DFT results

compound, symmetry, case, method, remark, total magnetic moment per atom [μB per atom], measured
Sc₂MnFeCGe₂, "Cm, monoclinic", "(010) surface, 5.5 Å thick layer", BLYP, -, 0.37, -
RbCrSe₂, "P3̄m1, trigonal", "(112̄0) surface, 5.7 Å thick layer", HSEsol, -, 0.75, -
Co₄Fe₃Ni, "P4̄m2, tetragonal", -, r2SCAN meta-GGA, -, 2.03, -
CoPt₅, "P6̄2m, hexagonal", "(101̄0) surface, 8.2 Å thick layer", WC, -, 0.61, -
IrIn2O6, P42/mnm, "(001) surface, 4.9 Å film", DFT (PBEsol), -, 0.00, -
Ta₂VO₆, "P4₂/mnm, tetragonal", "(100) surface, 4.8 Å thick layer", HSE06 hybrid DFT, not the ground state, 0.33, -
TlMnCl3, Pnma, "(010) surface, 3.8 Å film", r2SCAN meta-GGA, -, 1.00, -
Fe2PtPdNi2, P4/mmm, "(110) surface, 7.4 Å film", r2SCAN meta-GGA, -, 1.44, -
LaCoSnN, P4/nmm, -, r2SCAN meta-GGA, -, 0.33, -
PuAs, Fm-3m, -, r2SCAN meta-GGA, -, 2.50, saturation moment per atom = 0.175 μB
MoO2, -, "(111) film, about 8 Å thick, with Se for the outermost O", DFT (PBEsol), -, 0.21, -
SrCo2Sb2, I4/mmm, "(100) surface, 8.6 Å film", r2SCAN meta-GGA, -, 0.60, -
WVO₄, "Pmn2₁, orthorhombic", "(100) surface, 5.6 Å thick layer", r2SCAN+rVV10, -, 0.33, -
CeIr₂Sn₂, "P4/nmm, tetragonal", -, TASK, -, 0.19, -
La₇NdRh₂Ag₆, "Fmm2, orthorhombic", -, HISS, -, 0.07, -
PbFe₂HfO₆, "Pmn2₁, orthorhombic", -, DFT (PBEsol), not the ground state, 0.68, -
Pd₄Ni₂Pt₃, "Fmm2, orthorhombic", -, HSE06 hybrid DFT, -, 0.55, -
RuIr₂Co₂, -, "film, in (0001) orientation,, ca. 10 Å thick, in the ordered crystal's own setting", DFT-LDA, -, 0.46, -
Ca₂MnBr₆, "C2/m, monoclinic", "freestanding sheet, 1-layer slab", optPBE-vdW, -, 0.56, -
MnPt4Fe5, P4/m, -, N12, -, 1.84, -
FeBi2F8, C2/m, "(100) surface, 9.3 Å film", DFT (PBEsol), -, 0.36, -
RuPtNi₂Al₂, -, "film, in (110) orientation,, thickness ~8 Å, Ag replacing the outermost Al atoms", optPBE-vdW, -, 0.06, -
CsRbMnI₆, "F4̄3m, cubic", -, HSE06 hybrid DFT, -, 0.33, -
BiMnSe₃, "P2₁/m, monoclinic", "(010) surface, 12.7 Å thick layer", DFT (PBEsol), -, 0.56, -